Simulation summary

## CuYAs2 [I4/mmm]
r2SCAN meta-GGA results
mean Bader charge on yttrium atoms: 1.77 e
mean Bader charge on copper atoms: 0.11 e
mean Bader charge on arsenic atoms: -0.94 e

## PdCu2KBr8 [P-1]
r2SCAN+U+rVV10 results
mean Bader charge on potassium atoms: 0.88 e
mean Bader charge on copper atoms: 0.71 e
mean Bader charge on palladium atoms: 0.63 e
mean Bader charge on bromine atoms: -0.37 e

## Al2Na2Se3 [C2/m]
r2SCAN meta-GGA results
mean Bader charge on sodium atoms: 0.86 e
mean Bader charge on selenium atoms: -1.58 e

## La4GeSbS2 [P2/m]
r2SCAN+rVV10 results
mean Bader charge on lanthanum atoms: 1.60 e
mean Bader charge on germanium atoms: -1.85 e
mean Bader charge on antimony atoms: -1.62 e
mean Bader charge on sulfur atoms: -1.47 e

## Pd2CuS4 [Cmmm]
r2SCAN meta-GGA results
mean Bader charge on copper atoms: 0.61 e
mean Bader charge on palladium atoms: 0.57 e
mean Bader charge on sulfur atoms: -0.44 e

## AlZn5Mg [Pnma]
r2SCAN meta-GGA results
mean Bader charge on magnesium atoms: 1.57 e
mean Bader charge on zinc atoms: -0.48 e
mean Bader charge on aluminum atoms: 0.83 e

## C12H22IPSi [P21]
r2SCAN+rVV10 results
mean Bader charge on silicon atoms: 2.90 e
mean Bader charge on carbon atoms: -0.53 e
mean Bader charge on phosphorus atoms: 2.84 e
mean Bader charge on hydrogen atoms: 0.06 e
mean Bader charge on iodine atoms: -0.74 e

## AgCoSc2C [P4/mmm]
r2SCAN meta-GGA results
mean Bader charge on scandium atoms: 1.64 e
mean Bader charge on cobalt atoms: -0.18 e
mean Bader charge on silver atoms: -1.36 e
mean Bader charge on carbon atoms: -1.75 e

## Nb5ZrC5 [C2/m]
r2SCAN meta-GGA results
mean Bader charge on zirconium atoms: 1.97 e
mean Bader charge on niobium atoms: 1.51 e
mean Bader charge on carbon atoms: -1.90 e

## PaY2Na2S6 [C2/m]
r2SCAN+rVV10 results
mean Bader charge on sodium atoms: 0.87 e
mean Bader charge on yttrium atoms: 2.02 e
mean Bader charge on protactinium atoms: 2.23 e
mean Bader charge on sulfur atoms: -1.34 e

## Cs5HAt4 [I4]
r2SCAN+rVV10 results
mean Bader charge on cesium atoms: 0.79 e
mean Bader charge on hydrogen atoms: -0.78 e
mean Bader charge on astatine atoms: -0.79 e

## C8H10MnN12 [P-1]
r2SCAN+rVV10 results
mean Bader charge on manganese atoms: 1.52 e
mean Bader charge on carbon atoms: 0.69 e
mean Bader charge on nitrogen atoms: -0.79 e
mean Bader charge on hydrogen atoms: 0.24 e